Relaxed structures from a DFT study of randomly placed Ge atoms on Ta sites in Ta (Im-3m); 6.0 per 100 lattice sites

They can include metastable forms, forms that only their symmetry keeps from distorting, and reference structures, such as a clean host or a free molecule. Many lattices were held, and may come from another functional. Learned potentials proposed many of the starting structures, and made any amorphous part.

A periodic cell (12 Ge and 188 Ta atoms), relaxed in PBEsol with the lattice free:
200
Lattice="-3.2719 -6.5367 -13.06 3.2628 -13.051 6.521 -14.6768 -1.6328 4.885" pbc="T T T"
Ta -4.917 -8.184 -11.426
Ta -6.583 -9.761 -9.772
Ta -3.255 -9.778 -9.801
Ta -6.533 -6.549 -9.796
Ta -3.285 -6.537 -9.798
Ta -1.62 -14.695 -8.163
Ta -4.904 -11.457 -8.192
Ta -8.159 -11.428 -8.161
Ta -1.641 -11.447 -8.184
Ta -14.689 -8.175 -8.177
Ta -11.431 -8.17 -8.16
Ta -8.172 -8.156 -8.157
Ta -4.897 -8.181 -8.153
Ta -4.92 -4.91 -8.179
Ta -6.53 -16.332 -6.564
Ta -13.013 -13.066 -6.55
Ta -16.334 -9.839 -6.56
Ta -3.267 -16.32 -6.533
Ta -9.83 -13.052 -6.543
Ta -6.534 -13.063 -6.54
Ta -3.267 -13.078 -6.532
Ta -13.033 -9.773 -6.522
Ta -9.805 -9.8 -6.529
Ta -6.535 -9.812 -6.527
Ta -3.266 -9.818 -6.547
Ta -13.064 -6.544 -6.518
Ta -9.798 -6.542 -6.55
Ta -6.552 -6.519 -6.533
Ta -3.27 -6.536 -6.54
Ta -8.172 -17.961 -4.93
Ge -4.923 -17.984 -4.943
Ta -1.65 -17.961 -4.928
Ta -14.684 -14.698 -4.921
Ta -11.411 -14.719 -4.907
Ta -8.163 -14.703 -4.93
Ta -4.914 -14.701 -4.926
Ta -1.656 -14.707 -4.907
Ta -14.692 -11.44 -4.932
Ta -11.433 -11.429 -4.89
Ta -8.159 -11.436 -4.895
Ta -4.895 -11.412 -4.891
Ta -1.642 -11.44 -4.878
Ta -14.686 -8.177 -4.9
Ta -8.174 -8.167 -4.867
Ta -4.921 -8.187 -4.91
Ta -1.644 -8.173 -4.901
Ta -8.177 -4.913 -4.873
Ta -4.899 -4.895 -4.918
Ta -1.629 -4.901 -4.88
Ta -11.4 -8.151 -4.848
Ta -9.783 -19.599 -3.28
Ta -6.552 -19.592 -3.264
Ta -3.319 -16.38 -3.312
Ta -13.054 -16.336 -3.272
Ta -9.78 -16.325 -3.273
Ta -6.542 -16.332 -3.266
Ta -0.019 -16.335 -3.278
Ta -13.076 -13.075 -3.298
Ta -9.791 -13.076 -3.298
Ta -6.507 -13.095 -3.296
Ta -0.033 -13.07 -3.259
Ta -3.268 -13.041 -3.261
Ta -16.307 -9.797 -3.284
Ta -13.053 -9.791 -3.28
Ta -3.269 -9.793 -3.261
Ta -3.306 -6.574 -3.311
Ta -16.31 -6.529 -3.28
Ta -6.534 -6.529 -3.26
Ta -6.517 -3.252 -3.291
Ta -3.308 -3.234 -3.339
Ta -9.792 -9.803 -3.239
Ta -6.537 -9.8 -3.249
Ta -13.06 -6.534 -3.241
Ta -9.774 -6.541 -3.229
Ge -1.668 -4.906 -1.848
Ta -11.421 -17.952 -1.651
Ge -1.722 -14.792 -1.716
Ta -4.887 -14.704 -1.661
Ta -11.463 -11.473 -1.67
Ta -8.119 -11.476 -1.683
Ta -8.118 -4.876 -1.653
Ta -4.881 -4.894 -1.664
Ta -11.456 -4.843 -1.688
Ta -1.645 -1.645 -1.671
Ta -14.696 -17.966 -1.64
Ta -8.169 -17.961 -1.648
Ta -4.916 -17.963 -1.635
Ta -14.677 -14.696 -1.625
Ta -11.432 -14.692 -1.646
Ta -8.184 -14.695 -1.625
Ta -14.683 -11.432 -1.635
Ta -4.884 -11.426 -1.633
Ta -1.611 -11.411 -1.594
Ta -14.668 -8.171 -1.621
Ta -11.35 -8.152 -1.578
Ta -4.903 -8.157 -1.647
Ta -1.627 -8.14 -1.638
Ta -14.696 -4.892 -1.63
Ta -8.195 -8.157 -1.55
Ta -13.035 -19.615 -0.011
Ta -13.051 -16.329 0.014
Ta -9.801 -16.343 0.004
Ta -6.529 -16.321 -0.028
Ta -3.287 -16.336 -0.005
Ta -0.015 -16.342 -0.01
Ta -13.061 -13.066 0.012
Ta -9.789 -13.055 -0.01
Ta -6.519 -13.072 -0.013
Ta -3.274 -13.077 -0.038
Ge -9.797 -9.977 -0.037
Ta -13.015 -9.813 -0.005
Ta -6.528 -9.802 0
Ta -3.238 -9.761 0.005
Ta 0.022 -9.76 0.041
Ta -13.015 -6.508 -0.007
Ta -6.482 -6.517 0
Ta -3.203 -6.454 -0.019
Ta -0.084 -6.417 -0.005
Ge -9.831 -6.336 -0.015
Ta -9.794 -3.295 -0.009
Ta -6.472 -3.26 -0.018
Ta -3.227 -3.315 -0.021
Ta -0.157 -3.315 -0.011
Ta -0.012 -0.051 0.003
Ge 0.129 -12.931 0.12
Ta -8.21 -8.162 1.531
Ta -11.437 -17.965 1.627
Ta -11.445 -14.687 1.642
Ta -8.158 -14.674 1.629
Ta -4.877 -14.682 1.608
Ta 1.628 -14.693 1.621
Ta -1.621 -14.645 1.581
Ta -14.665 -11.424 1.637
Ta -4.89 -11.403 1.618
Ta -1.648 -11.418 1.579
Ta -14.619 -8.188 1.582
Ta -11.361 -8.153 1.565
Ta -4.898 -8.154 1.614
Ta -1.648 -8.132 1.627
Ta -14.637 -4.869 1.622
Ta -8.129 -4.874 1.62
Ta -4.871 -4.906 1.638
Ta -8.144 -1.635 1.601
Ta -4.894 -1.628 1.622
Ge -8.151 -17.965 1.659
Ta -8.146 -11.454 1.651
Ta -11.433 -11.436 1.668
Ta -11.445 -4.855 1.674
Ge -1.677 -4.903 1.81
Ta -6.508 -16.307 3.24
Ta -3.244 -13.027 3.228
Ta 0.015 -13.009 3.214
Ta -6.535 -9.79 3.221
Ta -3.276 -9.773 3.248
Ge -0.023 -9.783 3.221
Ta -13.037 -6.519 3.238
Ta -9.74 -6.533 3.224
Ta -6.529 -6.514 3.235
Ta -13.087 -16.323 3.257
Ta -9.828 -16.287 3.254
Ta -13.073 -13.053 3.263
Ta -9.794 -13.069 3.263
Ta -6.508 -13.058 3.255
Ta -13.05 -9.761 3.259
Ta -9.775 -9.775 3.251
Ta -3.298 -6.565 3.29
Ta 0.016 -6.559 3.273
Ta -13.062 -3.268 3.296
Ta -9.757 -3.256 3.26
Ta -6.509 -3.249 3.261
Ta -8.14 -8.161 4.844
Ta -11.43 -8.125 4.841
Ta -11.43 -14.683 4.888
Ta -8.129 -14.692 4.893
Ta -4.887 -14.699 4.874
Ta -1.619 -14.66 4.855
Ta -11.396 -11.394 4.868
Ta -8.146 -11.417 4.871
Ta -4.886 -11.415 4.874
Ta -1.631 -11.423 4.865
Ta 1.627 -11.413 4.874
Ge -4.926 -8.17 4.901
Ta -1.612 -8.163 4.892
Ge -11.351 -4.927 4.881
Ta -8.149 -4.89 4.868
Ta -9.791 -16.296 6.507
Ge -9.804 -13.06 6.508
Ta -3.265 -13.062 6.496
Ta 0.014 -13.078 6.498
Ta -6.499 -13.032 6.503
Ta -13.037 -9.758 6.504
Ta -9.769 -9.757 6.509
Ta -6.537 -9.805 6.511
Ta -13.055 -6.537 6.509
Ta -12.958 -12.973 6.561
Ta -8.125 -14.695 8.147
Ta -8.145 -11.44 8.148
Ta -11.411 -14.687 8.157
Ta -11.361 -11.376 8.177
Ta -9.782 -13.072 9.791

A periodic cell (12 Ge and 188 Ta atoms), relaxed in PBEsol with the lattice free:
200
Lattice="-0.0062 -6.4895 -13.0464 -13.0895 -6.5319 3.2766 -6.5315 13.0365 -6.5548" pbc="T T T"
Ta -8.174 4.887 -17.964
Ta -9.827 0.024 -16.318
Ta -9.771 3.238 -16.29
Ta -13.091 3.315 -16.337
Ta -6.541 3.288 -16.35
Ta -6.541 6.547 -16.33
Ge -13.048 -0.007 -16.142
Ta -11.409 -1.665 -14.658
Ta -17.98 -1.613 -14.719
Ta -14.748 -1.647 -14.662
Ta -8.187 -1.647 -14.7
Ta -4.901 -1.633 -14.701
Ta -17.972 1.649 -14.723
Ta -8.152 1.632 -14.691
Ta -14.733 1.66 -14.683
Ta -11.415 1.679 -14.681
Ta -4.905 1.664 -14.704
Ta -11.43 4.909 -14.714
Ta -8.174 4.909 -14.709
Ta -16.38 -3.257 -13.056
Ta -6.528 -3.288 -13.105
Ta -16.358 0.016 -13.064
Ta -13.07 0.018 -13.088
Ta -9.797 0.017 -13.059
Ta -6.537 0.005 -13.079
Ta -3.287 -0.006 -13.068
Ta -13.073 3.284 -13.079
Ta -9.8 3.3 -13.055
Ta -9.81 6.534 -13.069
Ta -6.524 6.521 -13.062
Ta -6.534 9.796 -13.065
Ta -13.099 -3.26 -13.046
Ta -9.807 -3.284 -13.044
Ta -3.282 -3.263 -13.035
Ta -16.362 3.282 -13.049
Ta -6.533 3.294 -13.041
Ta -4.931 -4.918 -11.461
Ta -4.921 -1.645 -11.455
Ta -14.726 -8.164 -11.418
Ta -11.461 -8.179 -11.436
Ta -8.228 -8.173 -11.425
Ta -14.749 -4.877 -11.401
Ta -11.457 -4.891 -11.44
Ta -8.182 -4.876 -11.436
Ta -1.644 -4.882 -11.434
Ta -17.989 -1.607 -11.424
Ta -14.707 -1.621 -11.442
Ta -11.45 -1.619 -11.426
Ta -8.173 -1.636 -11.43
Ta -1.644 -1.608 -11.407
Ta -17.988 1.628 -11.413
Ta -14.709 1.637 -11.435
Ta -11.444 1.643 -11.438
Ta -8.173 1.64 -11.435
Ta -4.91 1.632 -11.425
Ta -14.714 4.916 -11.43
Ta -11.451 4.921 -11.407
Ta -8.168 4.93 -11.423
Ta -4.899 4.944 -11.396
Ta -8.2 8.174 -11.448
Ge -4.802 -8.178 -11.337
Ta -13.095 -13.008 -9.753
Ta -13.127 -9.781 -9.785
Ta -13.093 -6.531 -9.799
Ta -9.822 -6.52 -9.804
Ta -6.542 -6.514 -9.817
Ta -3.269 -6.465 -9.804
Ta -13.083 -3.255 -9.788
Ta -6.546 -3.28 -9.824
Ta -3.269 -3.27 -9.815
Ta -16.364 -3.233 -9.768
Ta -9.834 -3.244 -9.779
Ta -16.34 0.002 -9.774
Ta -13.082 0.012 -9.778
Ta -9.805 0.004 -9.807
Ta -6.54 0.005 -9.795
Ta -3.278 0.004 -9.796
Ta -9.787 3.249 -9.811
Ta -16.347 3.25 -9.818
Ta -13.084 3.263 -9.798
Ta -6.534 3.283 -9.796
Ta -3.272 3.28 -9.8
Ta -9.808 6.549 -9.795
Ta -6.575 6.549 -9.796
Ta -13.088 6.55 -9.764
Ta -6.546 9.825 -9.792
Ta -9.764 -9.747 -9.749
Ta -8.176 -8.119 -8.15
Ta -14.717 -4.898 -8.164
Ta -11.46 -4.889 -8.152
Ta -8.2 -4.87 -8.168
Ta -4.919 -4.885 -8.153
Ta -11.446 -1.616 -8.151
Ta -4.919 -1.644 -8.156
Ta -1.654 -1.627 -8.161
Ta -8.167 1.635 -8.151
Ta -4.909 1.617 -8.166
Ta -14.689 1.66 -8.165
Ta -14.753 4.87 -8.191
Ta -11.415 4.868 -8.209
Ta -8.194 4.9 -8.16
Ge -4.891 4.944 -8.202
Ta -11.437 8.198 -8.174
Ta -8.166 8.174 -8.198
Ta -11.455 -8.141 -8.145
Ta -1.626 -4.87 -8.127
Ta -14.722 -1.616 -8.146
Ta -8.169 -1.627 -8.148
Ge -17.996 1.632 -8.124
Ta -11.427 1.638 -8.145
Ta -17.964 4.906 -8.147
Ge -13.06 6.496 -6.716
Ta -9.814 6.531 -6.56
Ta -9.833 9.791 -6.554
Ta -6.538 9.794 -6.577
Ta -13.088 -9.784 -6.513
Ta -13.087 -6.523 -6.514
Ta -9.823 -6.504 -6.505
Ta -6.569 -6.509 -6.531
Ta -13.107 -3.267 -6.518
Ta -9.818 -3.25 -6.503
Ta -6.547 -3.257 -6.518
Ta -3.302 -3.282 -6.532
Ta -16.303 0.029 -6.529
Ta -13.088 0.003 -6.506
Ta -9.804 0.014 -6.497
Ta -6.54 0.018 -6.525
Ta -3.286 -0.001 -6.522
Ta -16.341 3.291 -6.524
Ta -13.092 3.297 -6.548
Ta -9.797 3.272 -6.542
Ta -6.52 3.274 -6.529
Ta -3.274 3.275 -6.542
Ta -6.529 6.537 -6.547
Ta -16.332 6.552 -6.534
Ta -1.666 -1.696 -4.956
Ta -11.455 -8.142 -4.853
Ta -14.738 -4.91 -4.887
Ta -11.453 -4.872 -4.856
Ta -8.178 -4.868 -4.868
Ta -4.956 -4.885 -4.865
Ta -14.701 -1.64 -4.886
Ta -11.455 -1.614 -4.901
Ta -8.177 -1.649 -4.863
Ta -4.937 -1.61 -4.88
Ta -17.995 1.638 -4.932
Ta -4.887 1.621 -4.889
Ta -1.63 1.612 -4.899
Ta -14.71 1.672 -4.913
Ta -11.485 1.654 -4.892
Ta -8.144 1.657 -4.905
Ta -17.984 4.939 -4.93
Ta -11.493 4.915 -4.907
Ta -8.203 4.905 -4.921
Ta -4.899 4.9 -4.914
Ta -14.643 4.986 -4.899
Ta -14.549 8.115 -4.898
Ta -11.454 8.056 -4.931
Ta -8.208 8.149 -4.928
Ta -4.901 8.155 -4.927
Ge -9.772 0.041 -3.352
Ta -13.106 -3.277 -3.273
Ta -3.255 -0.062 -3.272
Ta -16.336 0.014 -3.278
Ta -13.099 -0.031 -3.256
Ta -6.561 3.242 -3.276
Ta -16.344 3.261 -3.289
Ta -13.083 3.259 -3.267
Ta -9.827 3.272 -3.296
Ta -3.199 3.304 -3.343
Ta -16.341 6.498 -3.29
Ta -6.529 6.5 -3.306
Ta -13.081 -6.521 -3.243
Ta -9.83 -6.503 -3.209
Ta -9.861 -3.212 -3.23
Ta -6.556 -3.212 -3.213
Ge -3.303 -3.206 -3.23
Ta -6.532 0.042 -3.235
Ge -4.759 1.707 -1.773
Ta -8.151 -1.616 -1.655
Ta -11.448 1.623 -1.658
Ta -11.464 -4.878 -1.591
Ta -8.216 -4.831 -1.622
Ta -14.7 -1.645 -1.646
Ta -4.944 -1.57 -1.589
Ta -1.652 -1.594 -1.587
Ta -14.701 1.629 -1.643
Ta -8.284 1.632 -1.639
Ta -1.646 1.591 -1.649
Ge -11.601 -1.772 -1.499
Ge -13.201 -6.631 -0.09
Ta -9.779 -3.278 -0.001
Ta -6.527 -3.218 0.027
Ta -9.861 -0.059 -0.02
Ta -16.342 -0.019 -0.028
Ta -13.091 -0.009 -0.004
Ge -6.679 0.02 -0.025
Ta -3.259 0.008 -0.02
Ta -13.147 -3.359 0.09
Ge -11.376 -4.836 1.723

A periodic cell (12 Ge and 188 Ta atoms), relaxed in PBEsol with the lattice free:
200
Lattice="0.0166 -6.5479 13.0763 -0.0135 -13.0841 -6.5321 16.2495 0.0052 0.0233" pbc="T T T"
Ta -0.014 -13.057 -6.516
Ta 1.601 -11.421 -4.89
Ge 4.913 -11.409 -4.941
Ta 8.071 -11.44 -4.924
Ta 11.352 -11.448 -4.898
Ta 14.592 -11.428 -4.891
Ta -0.002 -13.074 -3.274
Ta 3.257 -13.06 -3.262
Ta 6.487 -13.069 -3.265
Ta 9.697 -13.079 -3.293
Ta 12.989 -13.068 -3.257
Ta 3.225 -9.808 -3.251
Ta 6.509 -9.793 -3.259
Ta 9.754 -9.797 -3.283
Ta -0.004 -9.822 -3.221
Ta 12.981 -9.833 -3.195
Ta 3.24 -6.553 -3.246
Ge 0.163 -6.568 -3.08
Ta 11.335 -14.752 -1.687
Ta 8.116 -4.96 -1.655
Ta 14.632 -4.898 -1.686
Ta 1.634 -14.752 -1.647
Ta 4.879 -14.716 -1.613
Ta 8.108 -14.733 -1.621
Ta 14.616 -14.747 -1.647
Ta 1.636 -11.452 -1.623
Ta 11.341 -11.469 -1.626
Ta 14.621 -11.456 -1.593
Ta 4.877 -11.439 -1.595
Ta 8.115 -11.435 -1.599
Ta 1.656 -8.223 -1.556
Ta 4.87 -8.191 -1.599
Ta 8.155 -8.164 -1.61
Ta 11.407 -8.171 -1.62
Ta 14.635 -8.165 -1.629
Ta 4.889 -4.919 -1.605
Ta 11.388 -4.888 -1.649
Ta 1.688 -4.842 -1.586
Ta 0.062 -13.157 -0.069
Ta 12.925 -13.16 -0.055
Ta 13.011 -6.503 -0.07
Ta 6.493 -16.352 0.032
Ta -0.005 -16.349 0.013
Ta 3.23 -13.089 0.007
Ta 6.486 -13.077 0.024
Ta 9.75 -13.092 0.011
Ta 6.514 -9.83 0.006
Ta 9.791 -9.819 0.029
Ta 13.039 -9.794 0.033
Ta 16.19 -9.801 0.046
Ta 6.507 -6.567 0.019
Ta 0.057 -6.508 -0.03
Ta 3.254 -6.55 0.033
Ta 9.78 -6.547 -0.006
Ta 0 -3.264 -0.008
Ta 6.525 -3.28 -0.001
Ge 9.716 -3.341 0.03
Ta 13.006 -3.274 0.012
Ta 3.273 -3.242 0.042
Ta 6.518 -0.041 -0.002
Ta 3.234 -9.834 0.054
Ge 14.628 -11.632 1.45
Ta 11.377 -14.71 1.634
Ta 14.616 -14.698 1.638
Ta 1.58 -11.462 1.648
Ta 11.418 -11.459 1.63
Ta 1.594 -8.196 1.626
Ta 4.891 -8.216 1.63
Ta 11.423 -8.163 1.627
Ge 14.644 -7.999 1.627
Ta 1.636 -4.905 1.636
Ta 11.406 -4.937 1.646
Ta 14.641 -4.945 1.647
Ta 11.374 -1.652 1.645
Ta 1.629 -1.628 1.637
Ta 8.115 -1.641 1.628
Ta 14.615 -1.629 1.643
Ta 1.623 -14.731 1.66
Ta 4.856 -14.687 1.659
Ta 8.104 -14.691 1.655
Ta 4.844 -11.435 1.693
Ta 8.133 -11.437 1.664
Ta 8.132 -8.196 1.654
Ta 8.097 -4.974 1.667
Ta 4.916 -4.938 1.66
Ta 4.89 -1.657 1.651
Ta 9.738 -16.323 3.231
Ta 13.116 -9.862 3.165
Ta 16.142 -9.869 3.192
Ta 3.264 -16.342 3.314
Ta 6.499 -16.343 3.286
Ta 12.969 -16.322 3.286
Ta 16.222 -16.32 3.312
Ta 3.18 -13.078 3.321
Ta 6.505 -13.072 3.306
Ta 9.801 -13.059 3.287
Ta 13.062 -13.051 3.27
Ta 16.182 -13.078 3.323
Ta 3.181 -9.808 3.295
Ge 6.484 -9.815 3.334
Ta 9.843 -9.833 3.282
Ge 3.26 -6.592 3.264
Ta 6.474 -6.61 3.294
Ta 9.786 -6.576 3.277
Ta 12.992 -6.552 3.317
Ta 0.031 -6.542 3.314
Ta 0.016 -3.298 3.252
Ta 3.263 -3.258 3.28
Ta 6.495 -3.267 3.273
Ta 9.738 -3.296 3.259
Ta 13.015 -3.303 3.257
Ta 1.618 -17.979 4.916
Ta 11.296 -17.997 4.894
Ta 14.609 -17.978 4.92
Ge 8.121 -17.949 4.931
Ta 4.85 -14.686 4.927
Ta 8.174 -14.686 4.899
Ge 11.448 -14.616 4.943
Ta 1.522 -11.451 4.946
Ta 4.823 -11.456 4.94
Ta 11.486 -11.465 4.912
Ta 8.176 -11.45 4.918
Ge 14.615 -11.441 4.933
Ta 1.611 -8.201 4.905
Ta 8.156 -8.193 4.92
Ta 11.397 -8.176 4.888
Ta 14.648 -8.195 4.896
Ta 1.648 -4.907 4.927
Ta 4.889 -4.931 4.914
Ta 8.109 -4.939 4.878
Ta 11.368 -4.908 4.922
Ta 14.644 -4.914 4.93
Ta 4.92 -17.968 4.955
Ta 1.582 -14.701 4.951
Ta 14.565 -14.683 4.97
Ta 4.841 -8.2 4.967
Ta 3.272 -19.623 6.547
Ta 12.913 -16.418 6.47
Ta 0.019 -16.345 6.539
Ta 3.244 -16.343 6.542
Ta 6.531 -16.269 6.536
Ta 6.519 -13.091 6.545
Ta 3.186 -9.823 6.543
Ta 6.51 -9.841 6.54
Ta 9.817 -9.831 6.512
Ta 13.016 -9.788 6.522
Ta 0.008 -6.571 6.536
Ta 13.002 -6.571 6.549
Ta 3.269 -3.275 6.549
Ta 9.717 -19.587 6.572
Ta 12.961 -19.606 6.555
Ta 9.756 -16.305 6.557
Ta 3.16 -13.09 6.588
Ta 9.816 -13.068 6.567
Ta 16.198 -9.844 6.587
Ta 6.509 -6.555 6.557
Ta 3.247 -6.544 6.573
Ta 9.754 -6.541 6.564
Ta 9.735 -3.278 6.563
Ta 13.003 -3.273 6.563
Ta 16.117 -13.073 6.702
Ta 13.132 -12.983 6.686
Ge 14.515 -14.943 8.119
Ta 1.595 -14.72 8.212
Ta 4.863 -14.7 8.201
Ta 8.147 -14.703 8.172
Ta 11.455 -14.715 8.172
Ta 1.555 -11.459 8.217
Ta 4.868 -11.451 8.164
Ta 8.131 -11.443 8.173
Ta 11.427 -11.427 8.198
Ta 1.633 -8.171 8.189
Ta 4.87 -8.204 8.157
Ta 8.128 -8.198 8.176
Ta 11.377 -8.177 8.2
Ta 14.618 -8.177 8.211
Ta 1.633 -4.902 8.18
Ta 4.888 -4.905 8.176
Ta 8.118 -4.912 8.177
Ta 11.375 -4.91 8.184
Ta 14.632 -4.903 8.194
Ge 14.597 -11.241 8.348
Ta 6.514 -13.117 9.799
Ta 9.805 -13.095 9.786
Ta 13.094 -13.119 9.755
Ta 3.254 -9.812 9.816
Ta 6.502 -9.828 9.818
Ta 9.762 -9.816 9.8
Ta 6.499 -6.534 9.815
Ta 9.735 -6.539 9.818
Ta 12.984 -6.519 9.823
Ta 16.253 -6.524 9.834
Ta 12.963 -9.753 9.896
Ta 0.053 -9.735 9.867
Ta 3.287 -6.527 9.855
Ta 8.128 -8.226 11.429
Ta 1.653 -8.154 11.476
Ta 4.921 -8.183 11.453
Ta 11.332 -8.168 11.492
Ta 14.612 -8.156 11.488
